formula & system & functional & remark & result \\
\hline
layer-ordered wurtzite AlN with Y on 8.33% of cation sites, all in every second (0001) cation layer & no applied stress, Al44Y4N48 supercell, polarity inversion in 48 f.u. via the lowest-energy unconstrained route found & r2SCAN & not checked against measurements & polarization reversal barrier 78.8 meV per formula unit \\
polar orthorhombic HfO2 doped with 6.25% Ce (cation-site basis), dopant-ordered by filling adjacent cation planes perpendicular to the Pca2_1 c axis in turn & Hf30Ce2O64 simulation cell under stress-free conditions, homogeneous 180° switching through the Pbcm structure with oxygen crossing the metal-atom planes & r2SCAN & not checked against measurements & polarization reversal barrier 175.4 meV per formula unit; energy offset of the reversed-polarization state from the starting state, without dopant migration 0.0 meV per formula unit; Ps = ΔP/2 along the c axis 70.6 μC cm⁻² \\
polar orthorhombic HfO2 (space group Pca2_1) with 3.12% of the cations replaced by Ta and 1.56% of the anions replaced by N & stress-free, one Hf31TaO63N SQS, most favourable unconstrained ferroelectric reversal path identified in a cell of 32 f.u. & PBEsol & not checked against measurements & polarization reversal barrier 58.4 meV per formula unit \\
polar orthorhombic (Pca21) Hf0.5Zr0.5O2 with Mg on 3.12% of the cation sites and compensating vacancies on 1.56% of the O sites & (001) film at -2% biaxial strain, one quasi-random Zr16Hf15MgO63 cell, uniform polarization reversal through the tetragonal structure & PBEsol & not checked against measurements & polarization reversal barrier 47.3 meV per formula unit; energy offset of the reversed-polarization state from the starting state, without dopant migration 11.5 meV per formula unit; Ps = ΔP/2 along the c axis 55.9 μC cm⁻² \\